AsGaIn2P2 (Immm), at 10 GPa by DFT-r2SCAN -> average volume per atom 18 A^3/atom
Co2Cu3NiSn2 (Pm), uniaxial [001] strain of -0.5% by DFT-PBEsol -> average volume per atom 13 A^3/atom
Nb3Se2 (I4/mmm), +1% (001) biaxial strain by r2SCAN+D3(BJ) -> average volume per atom 19 A^3/atom
Al4CuIr3La2 (P-4m2) by optPBE-vdW -> average volume per atom 19 A^3/atom